With r²SCAN, we obtain for the neutral Au self-interstitial in titanium gold carbide Ti3AuC (Pm-3m, no. 221) (relative to the pure elements, supercell of 40 atoms) a defect formation energy of 3.51 eV. Calculations on a (11-20) slab of calcium niobium oxide CaNbO3 (R3c, no. 161) (11.1 Å thick film) with r²SCAN yield a density of states within about 0.2 eV of the Fermi level of 0.331 states/eV per atom. Calculations on the lead cadmium sulfide Pb5CdS6 (P-3m1, no. 164) with DFT-LDA (remark: doubtful: it includes the strain energy of another functional's geometry) yield an energy of formation of -0.61 eV per atom. Calculations on a (110)-cut slab of Pt-Pd compound Pt3Pd2 (~8 Å slab cut parallel to {100} of the cubic parent structure, with Au occupying the outermost Pd sites) with HSE yield a density of states within about 0.2 eV of the Fermi level of 0.868 states/eV per atom. With PET-OMat-S (machine-learned potential), we obtain for S substituting for Se in Rb2SeCl6 (Fm-3m) (1 in 4) a substitution energy of 1.22 eV. Calculations on Au2SiO3 (Cc, no. 9) with DFT-LDA (remark: doubtful: it relaxed to a cell whose proportions differ from the given one's by over 8%) yield a mean electron mass of 1.01 electron masses. Calculations on a neutral Nb vacancy (site 6 of 6) in Ta2Nb6AsP7 (Pm) (32-atom cell, from the pure elements) with GGA-PBEsol yield a defect formation energy of 4.66 eV. With HISS+SOC, we obtain for a (1 0 1) slab of calcium tin phosphide Ca4SnP (P4/mmm, no. 123) (8.2 Å thick film) a density of states within about 0.2 eV of the Fermi level of 0.308 states/eV per atom. With N12, we obtain for Zr substituting for Co in CoPt3 (Pm-3m) (1 in 8) a density of states within about 0.4 eV of the Fermi level of 1.289 states/eV per atom, a spin polarisation near the Fermi level of -40.33 % and a largest spin moment on one atom of 1.857 μB. With HSE, we obtain for N substituting for O in SrLu2O4 (I41/amd) (1 in 16) a computed gap between filled and empty levels of 2.324 eV, a net spin moment of the cell of 1 μB and a largest spin moment on one atom of 0.561 μB. With HSE, we obtain for Sb substituting for Bi in Au-Sn-Bi compound Au6Sn2Bi (C2/c, no. 15) (site fraction 1/4) a density of states within about 0.4 eV of the Fermi level of 0.315 states/eV per atom. Calculations on Mn substituting for Sc in Sc-Pt-Ga-Al compound Sc3PtGa2Al3 (P-62m, no. 189) (site fraction 1/9) with HSE yield a substitution energy of 1.72 eV.